Relaxed structures from a DFT study of In on Ga's site at the perfect screw dislocation in GaP (F-43m)

They can include metastable forms and reference structures, such as a clean host or a free molecule. Learned potentials proposed many of the starting structures, and made any amorphous part.

The defect in the dipole's cell (Ga287InP288, charge +2), relaxed in r2SCAN:
576
Lattice="20.4179 -18.8984 1.9269 19.8643 18.8984 -1.9277 0 0 15.4207" pbc="T T T"
Ga 28.945 9.842 -0.943
P 13.31 8.979 -0.713
P 26.701 9.111 -0.739
P 24.484 5.944 -0.55
Ga 13.303 6.621 -0.643
Ga 15.533 9.783 -0.572
Ga 22.232 9.862 -0.554
Ga 24.449 13.036 -0.581
P 17.795 5.886 -0.484
Ga 20.016 6.693 -0.471
P 20.007 9.056 -0.513
P 15.532 12.144 -0.537
P 22.223 12.227 -0.493
Ga 17.751 12.954 -0.456
Ga 17.821 3.528 -0.341
P 17.732 15.314 -0.311
Ga 19.942 16.135 -0.289
Ga 39.155 0.385 0.022
Ga 28.835 0.545 0.046
P 19.874 18.491 -0.029
Ga 5.564 0.461 0.094
P 24.706 -3.51 0.382
Ga 13.571 -2.842 0.371
P 5.474 2.808 0.372
Ga 34.586 3.471 0.407
Ga 26.933 -2.7 0.473
P 32.362 2.639 0.562
Ga 7.699 3.557 0.611
Ga 11.347 -6.05 0.743
P 11.389 -3.731 0.662
P 7.7 5.928 0.716
P 29.224 -6.675 0.82
Ga 30.083 6.693 0.861
P 30.083 9.055 0.938
Ga 9.931 6.67 1.033
P 9.939 9.036 0.954
P 9.086 -6.696 1.068
P 27.822 6.026 1.147
Ga 31.444 -5.906 1.16
Ga 27.831 3.7 1.225
Ga 12.179 9.779 1.169
Ga 25.588 9.888 1.232
P 31.421 -3.51 1.256
P 12.234 2.679 1.296
P 14.437 5.853 1.326
P 25.588 12.255 1.303
Ga 6.766 -2.661 1.446
Ga 16.661 6.653 1.422
Ga 23.365 6.726 1.387
P 16.656 9.015 1.371
P 23.359 9.089 1.358
Ga 18.879 9.821 1.416
Ga 14.405 12.93 1.377
P 4.553 -3.496 1.515
Ga 33.667 -2.808 1.527
P 10.299 -0.551 1.504
P 25.636 2.794 1.515
Ga 14.449 3.491 1.472
P 21.141 5.918 1.463
P 18.87 12.183 1.466
Ga 21.09 12.992 1.457
P 18.948 2.741 1.62
Ga 21.162 3.556 1.604
P 21.059 15.352 1.613
P 33.523 -0.457 1.83
Ga 12.435 0.354 1.848
Ga 25.574 0.418 1.827
P 23.394 -0.382 1.902
Ga 2.198 0.422 1.923
Ga 19.021 0.386 1.901
Ga 35.77 0.358 1.928
P 16.818 -0.433 1.951
P 6.685 -0.321 2.003
P 19.226 -16.157 2.204
Ga 21.439 -15.337 2.218
P 21.332 -3.547 2.205
Ga 16.881 -2.792 2.194
Ga 23.545 -2.731 2.247
P 14.669 -3.602 2.317
P 35.728 2.706 2.291
Ga 4.36 3.587 2.311
P 21.417 -12.976 2.356
Ga 16.937 -12.25 2.396
Ga 23.638 -12.172 2.428
P 16.932 -9.885 2.45
Ga 19.155 -9.08 2.403
P 19.145 -6.715 2.355
Ga 14.681 -5.963 2.448
Ga 21.366 -5.909 2.361
P 14.711 -13.056 2.489
P 23.637 -9.807 2.459
P 25.867 -6.637 2.518
P 28.136 -3.479 2.541
Ga 10.193 -2.798 2.5
Ga 25.863 -9.001 2.589
P 8.823 2.888 2.625
Ga 31.24 3.533 2.626
Ga 12.459 -9.105 2.653
P 12.459 -6.749 2.668
Ga 28.108 -5.858 2.695
In 28.937 0.527 2.74
P 31.238 5.895 2.721
Ga 8.741 0.566 2.895
Ga 28.95 9.857 2.916
P 11.077 5.87 3.025
P 32.601 -6.763 3.082
Ga 7.962 -5.86 3.056
P 28.981 3.003 3.117
Ga 11.074 3.498 3.124
Ga 26.711 6.744 3.136
P 13.299 9.011 3.145
P 26.71 9.105 3.133
P 7.983 -3.482 3.217
Ga 13.305 6.645 3.214
Ga 30.361 -2.828 3.278
P 24.486 5.948 3.308
P 20.005 9.049 3.341
Ga 15.528 9.794 3.283
Ga 22.229 9.856 3.301
P 15.523 12.157 3.317
Ga 24.446 13.028 3.269
P 34.813 -3.608 3.434
Ga 24.507 3.587 3.432
P 17.788 5.875 3.37
Ga 20.01 6.686 3.383
P 22.222 12.219 3.359
Ga 17.745 12.961 3.4
Ga 3.406 -2.723 3.498
P 15.586 2.7 3.455
P 22.291 2.777 3.547
Ga 17.807 3.513 3.515
P 17.718 15.323 3.545
Ga 37.026 -2.793 3.555
Ga 19.931 16.141 3.571
P 3.266 -0.376 3.833
P 20.145 -0.405 3.847
P 26.748 -0.373 3.767
P 36.967 -0.435 3.797
Ga 15.623 0.354 3.822
Ga 22.336 0.42 3.82
Ga 39.17 0.386 3.844
P 19.85 18.498 3.838
P 13.378 -0.457 3.92
Ga 32.613 0.346 3.921
Ga 5.445 0.429 3.914
P 22.565 -16.122 4.124
P 18.007 -3.579 4.133
Ga 20.217 -2.762 4.108
Ga 18.086 -15.382 4.159
P 24.679 -3.518 4.235
Ga 13.52 -2.809 4.225
P 5.485 2.8 4.229
P 18.066 -13.019 4.305
Ga 20.288 -12.21 4.29
P 20.28 -9.846 4.333
P 22.494 -6.679 4.312
Ga 18.03 -5.94 4.278
Ga 26.887 -2.693 4.309
P 30.52 -0.612 4.337
Ga 34.598 3.495 4.281
P 24.759 -12.952 4.362
Ga 15.818 -9.103 4.394
Ga 22.505 -9.043 4.371
P 15.811 -6.743 4.36
Ga 24.717 -5.878 4.404
P 32.384 2.676 4.448
Ga 13.603 -12.252 4.46
Ga 26.983 -12.166 4.533
P 13.597 -9.898 4.533
P 26.984 -9.808 4.538
P 11.274 -3.507 4.498
Ga 7.688 3.674 4.507
Ga 11.298 -5.902 4.591
P 7.683 6.004 4.584
P 29.232 -6.704 4.679
Ga 30.078 6.677 4.713
Ga 29.22 -9.064 4.76
P 9.942 9.044 4.813
P 30.079 9.043 4.789
P 9.078 -6.672 4.931
Ga 9.935 6.682 4.888
Ga 31.498 -6.078 5.017
P 27.838 5.944 5.033
P 31.548 -3.766 5.11
Ga 27.841 3.575 5.139
Ga 12.182 9.776 5.061
Ga 25.578 9.892 5.086
P 12.221 2.63 5.181
P 14.43 5.836 5.178
Ga 23.359 6.722 5.243
P 16.654 9.011 5.221
P 23.354 9.085 5.214
P 25.572 12.251 5.161
Ga 14.408 12.921 5.248
Ga 6.784 -2.697 5.275
Ga 14.441 3.467 5.335
P 21.137 5.918 5.317
Ga 16.655 6.646 5.276
Ga 18.879 9.82 5.268
P 18.873 12.184 5.315
Ga 21.095 12.996 5.309
P 4.56 -3.511 5.363
Ga 33.724 -2.849 5.387
P 25.619 2.804 5.371
Ga 8.712 0.524 5.514
P 18.946 2.74 5.471
Ga 21.161 3.558 5.454
P 21.069 15.359 5.461
P 33.808 -0.491 5.72
P 16.814 -0.441 5.746
Ga 19.009 0.384 5.725
Ga 25.68 0.453 5.664
P 6.575 -0.371 5.79
P 23.468 -0.367 5.771
Ga 2.191 0.422 5.808
Ga 35.951 0.363 5.794
Ga 12.344 0.318 5.917
Ga 16.872 -2.797 6.035
P 19.226 -16.158 6.053
Ga 21.439 -15.343 6.068
P 14.662 -3.611 6.141
P 21.342 -3.539 6.07
Ga 23.556 -2.719 6.112
P 35.762 2.704 6.143
P 21.418 -12.982 6.209
P 19.15 -6.71 6.216
Ga 21.371 -5.903 6.221
Ga 4.357 3.586 6.151
Ga 16.943 -12.241 6.257
Ga 23.639 -12.176 6.284
P 16.936 -9.877 6.311
P 23.632 -9.815 6.313
Ga 19.159 -9.074 6.263
Ga 14.678 -5.971 6.289
P 14.719 -13.04 6.357
Ga 25.86 -9.026 6.44
P 25.854 -6.663 6.366
P 28.09 -3.522 6.358
P 8.818 2.763 6.414
Ga 12.454 -9.111 6.476
P 12.45 -6.75 6.465
Ga 28.086 -5.885 6.538
Ga 31.19 3.498 6.499
Ga 10.192 -2.893 6.567
P 30.463 -0.603 6.606
P 31.208 5.868 6.581
Ga 28.944 9.841 6.77
Ga 7.942 -5.872 6.924
Ga 30.345 -2.928 6.915
P 10.284 -0.568 6.909
P 11.064 5.863 6.875
P 32.602 -6.769 7.003
P 28.969 2.757 7.031
Ga 11.035 3.497 6.954
Ga 26.7 6.756 6.968
P 13.312 8.974 7.001
P 26.702 9.108 6.978
P 7.944 -3.509 7.104
Ga 13.304 6.618 7.069
Ga 15.534 9.78 7.139
Ga 24.448 13.037 7.129
P 17.794 5.886 7.225
P 24.482 5.945 7.162
Ga 20.015 6.694 7.238
P 20.006 9.056 7.197
Ga 22.231 9.863 7.156
P 15.535 12.141 7.175
P 22.223 12.228 7.217
P 34.816 -3.619 7.324
Ga 3.419 -2.715 7.347
P 15.611 2.707 7.316
Ga 24.499 3.582 7.302
Ga 17.753 12.952 7.255
Ga 37.024 -2.798 7.427
P 22.28 2.776 7.401
Ga 17.82 3.528 7.369
P 17.734 15.313 7.401
Ga 19.944 16.135 7.422
Ga 32.519 0.31 7.561
P 3.348 -0.364 7.692
P 20.113 -0.402 7.694
P 26.721 -0.377 7.663
P 36.976 -0.444 7.718
Ga 15.783 0.364 7.671
Ga 22.318 0.418 7.653
Ga 39.166 0.386 7.734
P 19.877 18.491 7.684
P 13.634 -0.485 7.756
Ga 5.564 0.461 7.804
Ga 28.861 0.519 7.941
P 22.559 -16.119 7.983
Ga 18.105 -15.37 8.015
P 17.989 -3.574 7.987
Ga 20.202 -2.76 7.96
Ga 20.296 -12.205 8.145
Ga 18.018 -5.938 8.133
P 24.703 -3.514 8.091
Ga 13.57 -2.842 8.082
P 5.474 2.808 8.083
Ga 34.59 3.469 8.12
P 18.077 -13.012 8.161
P 24.761 -12.95 8.22
P 20.287 -9.843 8.188
Ga 22.51 -9.039 8.227
P 15.795 -6.74 8.217
P 22.501 -6.677 8.169
Ga 26.928 -2.703 8.183
Ga 13.579 -12.254 8.319
Ga 15.803 -9.104 8.251
Ga 24.727 -5.875 8.257
P 32.371 2.628 8.275
Ga 7.699 3.557 8.322
Ga 26.981 -12.148 8.418
P 13.572 -9.885 8.388
P 26.986 -9.791 8.407
P 11.389 -3.732 8.373
P 7.7 5.928 8.426
P 29.225 -6.681 8.53
Ga 11.347 -6.051 8.454
Ga 29.228 -9.05 8.619
Ga 30.081 6.685 8.571
P 30.081 9.049 8.649
Ga 9.931 6.669 8.744
P 9.939 9.035 8.666
P 9.086 -6.696 8.78
Ga 31.449 -5.925 8.876
Ga 27.838 3.671 8.938
P 27.826 6.003 8.867
Ga 12.18 9.774 8.884
Ga 25.586 9.891 8.942
P 31.433 -3.536 8.972
P 12.233 2.679 9.007
P 14.437 5.852 9.038
P 25.586 12.258 9.013
Ga 16.661 6.652 9.133
Ga 23.362 6.727 9.096
P 16.656 9.014 9.083
P 23.357 9.091 9.068
Ga 18.879 9.82 9.127
Ga 14.408 12.925 9.089
P 4.553 -3.495 9.225
Ga 33.675 -2.818 9.239
Ga 6.765 -2.66 9.157
P 10.297 -0.551 9.213
P 25.632 2.796 9.223
Ga 14.448 3.49 9.183
P 21.139 5.919 9.173
P 18.87 12.182 9.177
Ga 21.09 12.992 9.168
P 18.945 2.741 9.33
Ga 21.158 3.557 9.313
P 21.06 15.352 9.324
P 33.55 -0.465 9.546
Ga 25.592 0.424 9.539
P 23.408 -0.378 9.621
Ga 2.201 0.422 9.634
Ga 12.434 0.354 9.558
Ga 19.015 0.386 9.612
Ga 35.788 0.356 9.64
P 16.813 -0.434 9.662
P 6.684 -0.321 9.714
P 19.229 -16.156 9.915
Ga 21.441 -15.336 9.928
P 21.335 -3.545 9.917
Ga 16.88 -2.793 9.905
P 14.668 -3.604 10.028
Ga 23.549 -2.727 9.957
P 35.734 2.704 10.002
Ga 4.361 3.588 10.021
P 21.418 -12.975 10.067
Ga 16.936 -12.251 10.108
Ga 23.639 -12.171 10.139
Ga 19.155 -9.079 10.114
P 19.146 -6.715 10.066
Ga 21.367 -5.907 10.072
P 14.711 -13.059 10.201
P 16.931 -9.886 10.161
P 23.637 -9.806 10.169
P 25.867 -6.637 10.226
Ga 14.679 -5.965 10.159
P 28.131 -3.484 10.24
Ga 10.193 -2.798 10.21
Ga 25.862 -9.001 10.299
P 8.823 2.888 10.335
Ga 31.225 3.497 10.329
Ga 12.457 -9.109 10.364
P 12.458 -6.752 10.379
Ga 28.107 -5.861 10.402
P 31.222 5.867 10.43
Ga 28.888 0.564 10.548
Ga 8.741 0.567 10.606
Ga 28.949 9.857 10.624
P 11.077 5.87 10.736
P 32.605 -6.769 10.798
Ga 7.961 -5.859 10.766
P 28.97 2.885 10.822
Ga 11.074 3.498 10.835
Ga 26.708 6.746 10.839
P 26.709 9.106 10.84
P 7.983 -3.481 10.928
Ga 13.306 6.645 10.927
P 13.3 9.01 10.859
Ga 30.348 -2.812 10.954
P 24.484 5.95 11.016
Ga 15.529 9.793 10.995
Ga 22.228 9.856 11.012
P 15.523 12.155 11.03
Ga 24.446 13.03 10.979
P 34.817 -3.613 11.147
Ga 24.502 3.589 11.138
P 17.787 5.875 11.081
Ga 20.009 6.687 11.093
P 20.004 9.049 11.052
P 22.222 12.22 11.07
Ga 17.745 12.96 11.111
Ga 3.406 -2.722 11.209
P 15.585 2.7 11.166
Ga 17.806 3.513 11.226
Ga 37.028 -2.796 11.266
P 22.286 2.778 11.255
P 17.718 15.322 11.258
Ga 19.93 16.141 11.282
P 3.266 -0.375 11.545
P 36.971 -0.438 11.512
P 26.832 -0.324 11.452
Ga 15.62 0.354 11.532
Ga 22.329 0.422 11.525
P 13.375 -0.458 11.63
P 20.141 -0.406 11.555
Ga 5.446 0.43 11.626
Ga 32.6 0.353 11.605
Ga 39.173 0.386 11.558
P 19.849 18.497 11.552
P 22.566 -16.121 11.835
P 18.006 -3.58 11.844
Ga 20.217 -2.763 11.818
Ga 18.091 -15.381 11.87
P 24.698 -3.496 11.942
Ga 13.519 -2.809 11.936
P 30.462 -0.562 11.914
P 5.486 2.801 11.94
P 18.068 -13.018 12.016
Ga 20.29 -12.207 12.001
P 20.284 -9.842 12.044
P 22.502 -6.67 12.022
Ga 18.028 -5.942 11.989
Ga 26.913 -2.663 12.012
Ga 34.6 3.495 11.989
P 24.76 -12.951 12.072
Ga 15.813 -9.11 12.104
Ga 22.509 -9.036 12.081
P 15.809 -6.748 12.071
Ga 24.728 -5.863 12.112
Ga 13.592 -12.268 12.171
Ga 26.984 -12.165 12.243
P 13.591 -9.91 12.243
P 26.985 -9.806 12.248
P 11.274 -3.507 12.208
P 32.385 2.677 12.156
Ga 7.688 3.675 12.218
Ga 11.297 -5.903 12.301
P 7.684 6.006 12.295
P 29.231 -6.7 12.387
Ga 30.076 6.676 12.418
Ga 29.221 -9.061 12.47
P 9.941 9.048 12.523
P 30.078 9.042 12.497
P 9.078 -6.672 12.64
Ga 9.936 6.684 12.599
Ga 31.492 -6.057 12.72
P 27.838 5.943 12.728
P 31.536 -3.739 12.801
Ga 27.837 3.578 12.817
Ga 12.178 9.786 12.769
Ga 25.576 9.895 12.792
P 12.221 2.63 12.892
P 14.431 5.836 12.889
P 16.655 9.011 12.933
P 23.354 9.085 12.924
P 25.572 12.253 12.87
Ga 6.784 -2.696 12.985
Ga 14.441 3.467 13.046
P 21.136 5.919 13.027
Ga 16.656 6.646 12.987
Ga 23.359 6.721 12.953
Ga 18.879 9.82 12.98
P 18.873 12.184 13.027
Ga 14.405 12.926 12.958
Ga 21.096 12.996 13.02
P 4.559 -3.509 13.074
Ga 33.718 -2.847 13.092
P 25.616 2.809 13.075
Ga 8.713 0.525 13.224
P 18.946 2.74 13.181
Ga 21.16 3.559 13.164
P 21.07 15.359 13.172
Ga 25.684 0.459 13.345
P 33.783 -0.489 13.416
Ga 19.006 0.384 13.433
P 6.576 -0.37 13.501
P 16.812 -0.442 13.455
P 23.472 -0.364 13.465
Ga 2.19 0.422 13.521
Ga 35.934 0.361 13.499
Ga 12.344 0.318 13.628
Ga 16.872 -2.797 13.744
P 19.228 -16.158 13.764
Ga 21.44 -15.342 13.779
P 21.347 -3.537 13.779
Ga 23.562 -2.715 13.819
P 21.419 -12.98 13.919
P 19.152 -6.708 13.926
Ga 21.374 -5.901 13.931
P 14.662 -3.611 13.851
P 35.759 2.704 13.852
Ga 4.357 3.587 13.862
Ga 16.942 -12.24 13.966
Ga 23.64 -12.174 13.994
P 16.936 -9.877 14.021
P 23.634 -9.812 14.023
Ga 19.16 -9.073 13.972
Ga 14.677 -5.972 13.998
P 14.718 -13.041 14.067
Ga 25.862 -9.022 14.149
P 25.856 -6.658 14.076
P 28.09 -3.515 14.065
P 8.818 2.764 14.125
Ga 12.453 -9.112 14.184
P 12.45 -6.752 14.174
Ga 28.088 -5.879 14.247
P 30.443 -0.576 14.204
Ga 31.192 3.509 14.201
Ga 10.193 -2.892 14.277
P 31.208 5.876 14.289
Ga 7.942 -5.872 14.633
Ga 30.336 -2.896 14.604
P 10.284 -0.568 14.62
P 11.064 5.864 14.585
P 32.596 -6.754 14.708
P 28.958 2.802 14.721
Ga 11.035 3.498 14.664
Ga 26.698 6.761 14.666
P 7.944 -3.509 14.814
P 34.809 -3.614 15.032
P 15.612 2.707 15.027
Ga 24.502 3.581 15.013
Ga 37.019 -2.797 15.137
Ga 3.42 -2.715 15.058
P 22.282 2.777 15.11
Ga 32.49 0.326 15.253
P 3.348 -0.364 15.403
P 20.113 -0.402 15.398
P 26.697 -0.375 15.352
P 36.961 -0.443 15.426
Ga 15.784 0.364 15.382
Ga 22.318 0.42 15.352
P 13.635 -0.485 15.467
P 22.559 -16.119 15.694
Ga 18.103 -15.371 15.725
P 17.99 -3.573 15.696
Ga 20.203 -2.759 15.668
Ga 18.019 -5.937 15.842
P 18.076 -13.013 15.87
P 24.762 -12.949 15.93
Ga 20.296 -12.205 15.854
P 20.287 -9.843 15.898
Ga 22.511 -9.038 15.937
P 15.796 -6.738 15.927
P 22.503 -6.675 15.879
Ga 13.58 -12.25 16.029
Ga 15.804 -9.103 15.96
Ga 24.729 -5.873 15.969
Ga 26.981 -12.146 16.128
P 13.572 -9.882 16.098
P 26.986 -9.789 16.116
Ga 29.228 -9.046 16.329
